DFT results

isolated Cu adatom on Cu(111) with 0.25 ML of Ga substituted into the surface layer
functional: transition-state theory on r2SCAN+rVV10
remark: not checked against measurements; the added element's arrangement is assumed; only a scale, as the barrier is under 3 kT
rate per path of hopping in the easiest direction (400 °C): 9.8e+10 s⁻¹